Computed values

Sn$_{2}$MnO$_{2}$Cl$_{2}$ (C2/m), 2D form, 2 layers / vdW-DF-cx (remark: not the ground state) / ionisation energy 4.77 eV
(001)-oriented AgYCaS$_{3}$ surface (P2$_{1}$/m), 8.8 Å film / HLE17 / ionisation energy 6.58 eV
(001)-oriented CoY$_{6}$Br$_{10}$ surface (P$\bar{1}$), 8.4 Å film / r²SCAN / ionisation energy 4.22 eV
(10$\bar{1}$0)-oriented HfMgN$_{2}$ surface (R$\bar{3}$m), 5.5 Å film / HSE03 / ionisation energy 4.19 eV
(110)-oriented BeMgSe$_{2}$ surface (I$\bar{4}$2d), 10.0 Å film / PBEsol / ionisation energy 6.06 eV
KClF2 (R-3m), (11-20) surface, 10.8 Å film / HSE06 / ionisation energy 7.41 eV
(11$\bar{2}$0)-oriented Al$_{4}$PAsSb$_{2}$ surface (P3m1), 4.1 Å film / EV93 / ionisation energy 5.17 eV
(010)-oriented Zn$_{2}$Hg$_{2}$STe$_{3}$ surface (Cm), 4.3 Å film / r²SCAN+D4 / ionisation energy 5.80 eV
(100)-oriented WSnCdO$_{6}$ surface (P4$_{2}$nm), 7.3 Å film / r²SCAN / ionisation energy 7.70 eV
(101)-oriented Rb$_{2}$TeBr$_{4}$I$_{2}$ surface (I4/m), 6.4 Å film / r²SCAN+rVV10 / ionisation energy 6.23 eV
(110)-oriented AgP$_{3}$O$_{8}$ surface (C2/m), 4.1 Å film / HISS / ionisation energy 8.75 eV
(010)-oriented InAgMg$_{2}$Se$_{4}$ surface (Cm), 10.6 Å film / HSE06 / ionisation energy 5.99 eV
(110)-oriented BiCuBa surface (I4$_{1}$md), 6.6 Å film / HISS / ionisation energy 3.83 eV
(100)-oriented Rb$_{2}$AsOF$_{5}$ surface (I4mm), 11.8 Å film / r²SCAN+D3(BJ) / ionisation energy 6.49 eV
(100)-oriented EuLiO$_{2}$ surface (Pnma), 16.9 Å film / r²SCAN / ionisation energy 4.59 eV
MnCa$_{2}$Br$_{6}$, neutral vacancy on the Ca sublattice (V$_{Ca}$) in a sheet, 27-atom cell / MS1 / ionisation energy 6.87 eV